crystal, symmetry, system, method, remark, result
amorphous InGaO_x (In/Ga = 1/1), -, "In atom (bonded to 4 O at 2.01 to 2.12 Å), non-defective cell, melt-quench realization 4", DFT-r2SCAN, "such values missed their lab check, which had only other elements; a learned potential made the glass", ¹¹⁵In nuclear quadrupole coupling constant (C_Q) -318 MHz; asymmetry ηQ of the quadrupole coupling tensor 0.86
"HfO₂:(Al,Ta) in the polar Pca2₁ phase, on 6.25% and 6.25% of cation sites respectively", -, "stress-free, one Hf₂₈Al₂Ta₂O₆₄ SQS, monodomain, 1 = long axis, 3 = polarization direction with fluorite as the nonpolar reference", DFT-r2SCAN, not checked against measurements, e33 piezoelectric coefficient -1.58 C/m2; e31 piezoelectric coefficient -2.89 C/m2; e32 piezoelectric coefficient -1.73 C/m2; e15 piezoelectric coefficient -0.54 C/m2; e24 piezoelectric coefficient 0.67 C/m2
reaction Al(CH3CH(CH2)CH3)(Me-amd)* → Al(Me-amd)* + CH3CH(CH2)CH3* on Al-terminated RuAl(100), -, "Me-amd: N,N'-dimethylacetamidinate", harmonic transition-state theory on optB88-vdW//rev-vdW-DF2, "the same calculation in rev-vdW-DF2 missed its lab check on barriers; the barrier may be far too high, as the path may not begin at the reactant's lowest pose", "log10 of the rate constant of the forward reaction in s⁻¹ at 200 °C 0.0; log10 of the rate constant of the forward reaction in s⁻¹ at 300 °C 2.5; log10 of the rate constant of the forward reaction in s⁻¹ at 400 °C 4.2; log10(k_rev/s⁻¹) at 300 °C, per site at unit coverages 4.8"
TiNiAs, Pnma, "r2SCAN structure, axes b < a < c", r²SCAN with spin–orbit coupling, -, Sharvin conductance per unit area through the (001) plane 0.329 ×10¹⁵ S/m²; Sharvin conductance per unit area through the (100) plane 0.417 ×10¹⁵ S/m²; Sharvin conductance per unit area through the (010) plane 0.295 ×10¹⁵ S/m²; Sharvin conductance per unit area through the (110) plane 0.327 ×10¹⁵ S/m²; Sharvin conductance per unit area through the (101) plane 0.394 ×10¹⁵ S/m²; Sharvin conductance per unit area through the (011) plane 0.297 ×10¹⁵ S/m²
gas-phase dissociative electron attachment e⁻ + BCl2(Me-amd) → BCl(Me-amd) + Cl⁻, -, "Me-amd: N,N'-dimethylacetamidinato", ωB97M-V//ωB97X-D3(BJ), not checked against measurements, thermochemical onset at 0 K 0.91 eV
the gas-phase reaction B(OiPr)3 → B(OiPr)2 + OiPr, -, -, a collision-limit estimate on CCSD(T)//PBE0-D3(BJ), not checked against measurements, upper bound on log10(k∞/s⁻¹) at 200 °C -42.2; upper bound on log10(k∞/s⁻¹) at 300 °C -31.1; upper bound on log10(k∞/s⁻¹) at 400 °C -23.3
rhombohedral indium gallium zinc oxide, R3m, "In vacancy, ordered approximant, net defect charge -3 e", DFT-r2SCAN, a lower structure may have been missed; this charge state may not be the stable one, vacancy–O distance (3 nearest O atoms) 2.45 angstrom; distance of the 4th through 6th closest oxygen atoms from the vacancy center 2.49 angstrom
adsorbate-free Si(100) with buckled Si-Si dimers in a p(2×2) arrangement, -, "surface Si atom (bonded to 3 Si, and to O of the adsorbate; 0.3 Å below the adsorbate-free surface's top heavy atom; one of 2 alike) beside reacted acetylacetone (enol) (split into C5H7O (on Si) and OH (on Si)), θ = 0.85 nm⁻²", r²SCAN+rVV10, other products may be lower, minimum bond distance r_min(Si–Si) 2.35 angstrom; maximum bond distance r_max(Si–Si) 2.46 angstrom; silicon–oxygen bond distance to the adsorbate 1.66 angstrom
clean Mo(110) + 4.8 H/nm², -, "recoil ejection of Mo from the surface, kick along the outward normal to the Mo atom, which has 10 Mo-Mo and 2 Mo-H bonds to the surface and lies 1.10 Å below the highest atom, 0.84 nm² cell at 0 K", PBEsol on r²SCAN geometries, the same calculation in r2SCAN missed its lab check on differences between elements' cohesive energies, rigid dissociation energy for loss of neutral Mo (no atoms relaxed) 9.16 eV
an O vacancy with added N near the interface of amorphous Al2O3 on amorphous InGaZnO4, -, 1.4 Å into the amorphous Al2O3 from interface 2, DFT-HSE06, one site in one model; includes a wider rearrangement of the stack; this method missed its lab check, +3/0 trap level above the valence band edge of amorphous InGaZnO₄ 1.32 eV
AlSb, F-43m, "slip by 1/2[1-10] on (111), in the shuffle set, under 3% tensile strain along the plane's normal, counting the work against that constant stress", LDA on r²SCAN geometries, not checked against measurements, "unstable stacking energy, atoms relaxed laterally as well as along the fault normal 806 mJ/m²"
the gas-phase reaction SnCl3(OSiH3) → SnCl3 + OSiH3, -, -, CCSD(T)//PBE0-D3(BJ), not checked against measurements, ΔH_diss(298 K) of the bond 383.2 kJ mol⁻¹